{"compound": "InGaZnO4", "space_group": "P2/m", "system": "Ta on Ga's site, Ga and Zn ordered in rows, charge +2, atom: Ga with 4 O at 1.85 to 1.91 Å, 3.3 Å from the defect", "method": "r2SCAN", "QTAIM atomic charge of Ga in the ground state [e]": 1.90, "Ga Bader charge variation ΔQ with respect to the perfect lattice [e]": -0.03}
{"compound": "wurtzite GaN", "space_group": "P63mc", "system": "O on N's site next to interstitial F, charge 0", "method": "r2SCAN", "mean Bader charge on 2 Ga atoms at 1.9 Å from the defect centre [e]": 1.69, "Q_Ga (Bader, single atom at r = 2.1 Å from the defect centre) [e]": 1.68, "mean Bader charge on 2 N atoms at 2.7 Å from the defect centre [e]": -1.58, "Q_Ga (Bader, single atom at r = 2.9 Å from the defect centre) [e]": 1.68, "mean Bader charge on 2 N atoms at 3.0 Å from the defect centre [e]": -1.61, "mean Bader charge on 2 Ga atoms at 3.1 Å from the defect centre [e]": 1.67}
{"compound": "bare (010) β-Ga2O3", "system": "surface Ga atom (bonded to 3 O, and to Cl of the adsorbate; 0.1 Å above the adsorbate-free surface's top heavy atom; one of 2 alike) beside the adsorbed product of the step HfCl4 → HfCl3* + Cl*, adsorption density 0.73 nm⁻²", "method": "r2SCAN on r2SCAN+rVV10 geometries", "remark": "the surface is metastable, as it has a lower form; the product may have lower forms", "atoms-in-molecules (AIM) charge on Ga in the ground state [e]": 1.80, "net Bader charge of the core-ionized gallium atom, core-hole charge included [e]": 2.16, "spread of initial-state Ga 2p3/2 binding-energy shifts over like sites (maximum minus minimum) [eV]": 0.15}